First-principles data

| Compound | Case | Functional | Remark | Segregation energy from the film's middle (negative if favorable) [eV per Nb] |
|---|---|---|---|---|
| freestanding (100)-oriented HfO2 thin film 6 cation layers thick, cut from the ferroelectric orthorhombic Pca2_1 phase | polar axis c, 1×2 cell, bare, doped with 1 Nb for Hf and 1 N for O per 51 Å² cell, dopants in the outermost cation layer | r²SCAN on r²SCAN+rVV10 geometries | the same calculation in r2SCAN+rVV10 missed its lab check; the doped film is only metastable; the doped film is only metastable with the dopants in the middle | -0.870 |